{"compound": "TiNbGaAl", "space_group": "No. 47", "method": "PET-OMat-S (machine-learned potential)", "shear modulus (Hill average) [GPa]": 64.69, "Young's modulus (Hill average) [GPa]": 166.8, "Poisson's ratio (Hill average)": 0.289, "longitudinal speed of sound in a polycrystal [km/s]": 5.995, "transverse speed of sound in a polycrystal [km/s]": 3.266, "elastic Debye temperature [K]": 428.1}